DFT results

GGA-PBEsol gives HfOS (P213) (+1.5% uniaxial strain along [001]) a static ε_r of 16.
HSE predicts that Mg₂BeCd₃Te₆ (P3m1) (biaxial ε_∥ = -0.5%, (0001) plane) has an out-of-plane strain normal to (0001) of 0.368 %.
HSE predicts that Li₂BeSiTe₄ (P1) (biaxial ε_∥ = +3%, (001) plane) (remark: doubtful) has a harmonic mean of the directional hole effective masses of 0.619 m_e.
r²SCAN gives TiIrGe (P6̄2m) a bulk modulus B of 213 GPa.
BEEF-vdW predicts that OsIn₃ (P4₂/mnm) has a minimum optical phonon frequency ω_min at the Γ point (imaginary modes negative) of 44.92 cm-1.
r²SCAN gives Ag₁₂Ga₃Au (Fmm2) a mass density of 10.37 g cm⁻³, a mean nearest-neighbour (NN) spacing of 2.847 Å, a length of lattice vector a of 9.402 Å, a b-axis length of 11.61 Å, a c-axis lattice parameter of 9.978 Å and an average Ga-site bond length (12 nearest neighbors) of 2.879 Å.
TM gives LaPtBiO (P4/nmm) an electronic DOS in a window of about ±0.2 eV centered on the Fermi energy of 0.472 states/eV per atom.
PET-OMat-S (machine-learned potential) gives KB3S5 (P1) a bulk modulus B of 21 GPa.